First-principles data

* (0001)-oriented GaN with NH2 (θ = 0.75) and NH3 (θ = 0.25) on separate top Ga atoms, after Br-for-NH2 substitution at an areal density of 2.9 × 10¹⁴ cm⁻², reaction NH2(surface) + 1/2 Br2(g) → Br(surface) + 1/2 N2(g) + H2(g), 1.05 nm² supercell: r2SCAN+rVV10 (remark: not checked against measurements; a rebuilt layer, which a real surface needn't reach; the polar slab has an unscreened field) mean energy of reaction for building up this coverage from zero -0.64 eV
* hydroxylated α-Al2O3(0001), with 15.3 bridging OH per nm², reaction O-GaEt2* + H2O → O-GaEt(OH)* + C2H6 (co-reactant's ligand exchange; following O-H* + GaEt3 → O-GaEt2* + C2H6; the grafted Ga is bonded to one O and one OH of the surface), 1.37 nm² cell: RPBE//r2SCAN+rVV10 (remark: not checked against measurements; includes a rearrangement of the surface) reactant adsorption energy (negative if bound) -0.20 eV
* Ge(100)-(2×1):H (one H on each dimer atom) with 1.6 H per nm² replaced by Br, reaction H(surface) + HBr(g) → Br(surface) + H2(g), 1.28 nm² supercell: rev-vdW-DF2//r2SCAN+rVV10 (remark: r2SCAN+rVV10 missed its lab check on metals) mean energy of reaction for building up this coverage from zero -0.92 eV, mean differential reaction energy over the coverage step from 0.8 per nm² to this coverage -0.91 eV
* fluorinated bixbyite In2O3(111) (3.4 bridging F nm⁻²), recoil ejection of O from the surface, oxygen at a depth of 0.63 Å from the slab's highest atom, attached through 3 O–In bonds, recoiling perpendicularly outward, 0 K, 1.78 nm² cell: r2SCAN+rVV10 on r2SCAN geometries (remark: not checked against measurements) ΔE for removal of neutral O to infinity (all atoms frozen) 6.33 eV
* GaSb (F-43m) with Ge on 6.25% of the Sb sites (1.1×10²¹ cm⁻³), periodic array of neutral dopants, at the undoped r2SCAN+rVV10 lattice, no spin-orbit coupling: LAK on r2SCAN geometries (remark: not checked against measurements) EV − EF 0.382 eV, EC − EF 1.065 eV
* conversion of HOCl and GeH2(OH)(SiH3) to HCl and GeH2(OH)(OSiH3) in an aqueous medium, pure water as a continuum only, non-dissociated solutes at 1 mol/L: ωB97M-V/SMD//B3LYP-D4 (remark: checked against only a few measurements) G(products) − G(reactants) at 25 °C -366.0 kJ mol⁻¹, electronic reaction energy -372.1 kJ mol⁻¹
* monoclinic ZrO2 (P21/c), C on O's site next to Nb on Zr's site, charge +3, on the O site with 3 Zr at 2.05 to 2.16 Å, atom: Nb with 6 O at 1.96 to 2.29 Å and 1 C at 2.03 Å, part of the defect: DFT (r2SCAN) ground-state q_Bader(Nb) 2.54 e
* tetragonal niobium trialuminide (NbAl3) (I4/mmm), vacancy-assisted Au migration, on the Al sublattice, in a pair with one Al vacancy: optB86b-vdW on r2SCAN geometries (remark: not checked against measurements) binding energy of the solute–vacancy pair (positive values mean binding) -0.15 eV
* AlAs (F-43m), under a constant hydrostatic pressure of 8 GPa, in tension along [100], other stresses relaxed, stress and strain counted from the hydrostatic state: HSE06 on r2SCAN geometries (remark: past the first instability in r2SCAN; on a coarse k-mesh that may miss the band edges) band gap at the r2SCAN maximum stress 0.00 eV
* monoclinic hafnium oxide, S-Cu pair (S_O–Cu_i), charge +2, spin 1/2, on the O site with 3 Hf at a mean 2.08 Å, about C1 symmetry, nucleus: S with 1 Cu at 2.25 Å and 3 Hf at 2.40 to 2.49 Å, part of the defect, 2.25 Å from the atom with the most spin: r2SCAN on HSE06 geometries (remark: the isotropic part lacks core polarization) isotropic hyperfine parameter a for ³³S 12.5 MHz, b(³³S) [A∥ = a + 2b] 17.6 MHz
* amorphous In-Ga mixed oxide with a molar In-to-Ga ratio of 2:1, In atom (bonded to 6 O at 2.09 to 2.31 Å), defect-free quenched configuration #5: HSE06 on r2SCAN geometries (remark: such values missed their lab check, which had only other elements; a learned potential made the glass) C_Q (e²qQ/h) of ¹¹⁵In 164 MHz
* HI adsorbed on silicon-terminated RhSi(011) with the MnP structure (lattice axes b < a < c) and a precoverage of 8.8 I per nm², supercell area of 1.58 nm²: r2SCAN+rVV10//rev-vdW-DF2 (remark: the same calculation in rev-vdW-DF2 missed its lab check on clean surfaces; an adsorbed state may be short-lived; it binds differently on the clean surface) E_ads − E_ads(clean surface), positive if weaker 0.16 eV
* Ge dangling bond back-bonded to two Ge and one O near the HfO2/Ge(001) interface, 0.4 Å into the Ge from interface 2, the lower (001) face of Ge against HfO2, total charge -1, reaction: Ge-H + H in a bond of the channel → bare Ge + H2: HISS + transition-state theory with a kT/h prefactor (remark: one path at one site in one model; the bonds that change differ from those named; may include a change elsewhere in the stack; the products have a lower arrangement; not checked against measurements) log10 k_−1 (k_−1 in s⁻¹, reverse step, ZPE-corrected) at 125 °C -5.3, log10 k_−1 (k_−1 in s⁻¹, reverse step, ZPE-corrected) at 400 °C 2.4
* an O vacancy near the interface of amorphous La2O3 on amorphous HfO2, 5.4 Å into the amorphous HfO2 from interface 1, at a site bonded to 3 Hf: TASK (remark: one site in one model; the carrier is trapped on other atoms nearby; not converged with the cell's size; the same calculation in HSE06 missed its lab check) effective correlation energy U_eff at charge state 0 0.80 eV
* bare Cu(111), C atom (bonded to 2 C and Co, and to Cu of the surface) of intact adsorbed dicobalt hexacarbonyl tert-butylacetylene, coverage 0.67 per nm²: r2SCAN ΔSCF on r2SCAN+rVV10 geometries (remark: not checked against measurements; partly dissociated, with a bond stretched by over 18%) core-level C 1s binding-energy shift (relative to C bonded to 2 C and 2 Co in gaseous CCTBA, after adding the adsorbate-free surface's work function) -2.21 eV, initial-state part of the C 1s shift (relative to C bonded to 2 C and 2 Co in gaseous CCTBA, after adding the adsorbate-free surface's work function) 0.35 eV, final-state (screening) part of the C 1s shift (relative to C bonded to 2 C and 2 Co in gaseous CCTBA, after adding the adsorbate-free surface's work function) -2.56 eV
* hexagonal vanadium aluminum carbide (V2AlC) (P6_3/mmc), Sb at the C position: PBEsol on r2SCAN geometries (remark: not checked against measurements) heat of solution of antimony (references: bulk Sb, diamond-phase carbon) 8.28 eV